First-principles data

Cu₆SnZn (space group P6̄m2, no. 187) by r²SCAN -> calculated band gap 0.00 eV
FeMg₂Nb₂O₈ (space group C2/c, no. 15) by r2SCAN+U -> Nb–O nearest-neighbor distance 1.83 Å, Mg–O nearest-neighbor distance 1.99 Å, Fe–O nearest-neighbor distance 2.05 Å